Computed values

With r2SCAN, we obtain for Na₁₅Pb₄ [I4̄3d] a total spin magnetization with SOC of 0.00 μB per formula unit.
Calculations on recoil-free γ-ray resonance absorption by tin-119 in Sr₂Ni₄SnGe₃ [P4̄m2] with r2SCAN yield a chemical isomer shift of tin relative to SnO₂ or CaSnO₃ of 1.79 mm/s, a nuclear quadrupole splitting of Sn of 1.47 mm/s, a tin electric field gradient (Vzz) of -17.8 ×10²¹ V/m² and a quadrupole asymmetry parameter for tin of 0.00.
With r2SCAN, we obtain for TiNi₂Pt [Cmcm] a reflectivity for light of wavelength 450 nm of 64 %, a reflectivity for light of wavelength 550 nm of 63 %, a reflectivity for light of wavelength 633 nm of 65 % and a reflectivity for light of wavelength 650 nm of 65 %.
Calculations on Sr2NiPt3Ga4 [P-4m2] with r2SCAN yield a DOS at EF with SOC of 0.49 per eV per atom.
With r2SCAN, we obtain for ZrCr₂Al₄ [I4/mmm] a maximum integrated spin magnetization within an atomic sphere of 2.79 μ_B.
Calculations on RbAgB2Cl8 [R-3] with r2SCAN+rVV10 yield a ΔE(VB1–VB2) of 0.07 eV.
With HSE06, we obtain for InTiF₆ [P1̄] a maximum magnitude of the atomic-sphere moment μ(Ti) of 0.73 μ_B.
With r2SCAN, we obtain for Ir₂ZnB [Cmcm] an average Bader volume of Ir of 16.3 Å^3, an average Bader volume of Zn of 10.1 Å^3 and an average Bader volume of B of 5.9 Å^3.
With r2SCAN+U, we obtain for Sr2Mn(OH)6 [P21/c] a bulk modulus B0 of 55 GPa.
Calculations on NaNi₂P₃O₁₀ [P2₁/m] with r2SCAN+U yield a hull distance of 2 meV per atom and a density ρ of 3.74 g/cm^3.
With r2SCAN, we obtain for Mg2Ir3Si [R-3m] a rigidity modulus of 79.9 GPa, a tensile modulus of 211 GPa, a Poisson ratio of 0.32, a density ρ of 11.7 g/cm^3, a bulk modulus −V(∂P/∂V) of 192 GPa and a universal anisotropy index (5G_V/GR + KV/KR − 6) of 0.59.
Calculations on KH₄F₅ [I4₁/a] with r2SCAN yield a valence-band hole effective mass within the ab plane of 32 m₀ and an effective hole mass along the crystallographic c axis of 31 m₀.
With r2SCAN, we obtain for CaYNi₄Sn₂ [P6̄m2] a density of states at the Fermi energy of 0.62 per eV per atom.
Calculations on Dy₂ReO₅ [I4/m] with HSE06 (remark: 4f levels left out) yield a calculated smallest direct gap of 2.01 eV, a calculated band gap including spin-orbit coupling of 1.83 eV and a calculated direct gap Eg,dir with spin-orbit coupling included of 1.88 eV.
Calculations on K₂FeMo₂O₈·2H₂O [P1̄] with HSE06 yield a calculated energy band gap of 3.0 eV.
With r2SCAN, we obtain for LiSr2(CN2)Br3 [Fd-3m] a number of 2p electrons per carbon atom in filled states of 1.9, a C 2p-band center vs. VBM (occupied states) of -4.27 eV, a number of 2p electrons per nitrogen atom in filled states of 4.1, a N 2p-band center vs. VBM (occupied states) of -2.36 eV, a number of 4p electrons per bromine atom in filled states of 5.7 and a Br 4p-band center vs. VBM (occupied states) of -1.86 eV.
With r2SCAN, we obtain for Zr3Ir [I-42m] a rigidity modulus of 27.6 GPa, a tensile modulus of 77.1 GPa, a Poisson ratio of 0.40, a density ρ of 9.30 g/cm^3, a bulk modulus −V(∂P/∂V) of 126 GPa and a universal anisotropy index (5G_V/GR + KV/KR − 6) of 1.4.
With r2SCAN+rVV10, we obtain for Tl2IrBr2Cl4 [C2/m] a ΔHf of -0.9 eV per atom.
With r2SCAN shifted to the HSE06 gap, we obtain for Ba₃Rh₂O₉ [R3̄c] a long-wavelength index of refraction of 2.60, a high-frequency dielectric constant of 6.74, a refractive index n (λ = 589 nm) of 3.33, a Δn (long-wavelength limit) of 0.047, a birefringence value (Δn) at λ = 589 nm of 0.469 and a direct optical absorption onset E_onset at 1 μm⁻¹ of 2.20 eV.
With r2SCAN, we obtain for La₂MgPdO₆ [P2₁/c] a band gap pressure coefficient of 21.9 meV/GPa, a calculated bandgap volume deformation potential αV of -3.30 eV, a calculated hydrostatic deformation potential of the lowest direct gap (dE/d ln V) of -3.56 eV and a bulk modulus −V(∂P/∂V) of 151 GPa.
With r2SCAN+rVV10, we obtain for C₂₆H₂₂CuN₄O₁₀ [P1̄] an avg. Bader charge (N) of -0.48 e, an avg. Bader charge (H) of 0.14 e, an avg. Bader charge (Cu) of 1.22 e, an avg. Bader charge (C) of 0.27 e and an avg. Bader charge (O) of -0.94 e.
Calculations on La₂Zn₃Si₆ [Cmcm] with r2SCAN yield a dNN(Si–Si) of 2.36 Å, a dNN(Zn–Si) of 2.55 Å and a dNN(La–Si) of 3.14 Å.
Calculations on SnP₂Se₆ [R3] with r2SCAN+rVV10 shifted to the HSE06 gap yield a long-wavelength index of refraction of 2.91, a high-frequency dielectric constant of 8.47, a refractive index n (λ = 589 nm) of 3.40, a Δn (long-wavelength limit) of 0.387, a birefringence value (Δn) at λ = 589 nm of 0.455 and a direct optical absorption onset E_onset at 1 μm⁻¹ of 1.64 eV.
Calculations on BaAgBiTe₃ [P2₁/m] with r2SCAN+rVV10 yield a ΔE(VB1–VB2) of 0.29 eV.